rhombohedral In5Te2Se2S (R3m, #160), phosphorus substituting for sulfur, 1 in 4 by DFT (PBEsol) → electronic DOS in a window of about ±0.4 eV centered on the Fermi energy 0.407 states/eV per atom
tetragonal PdAu9Ag2 (P4/mmm, #123), neutral antisite palladium on the silver sublattice, 24-atom cell by HSEsol → electronic DOS in a window of about ±0.4 eV centered on the Fermi energy 0.250 states/eV per atom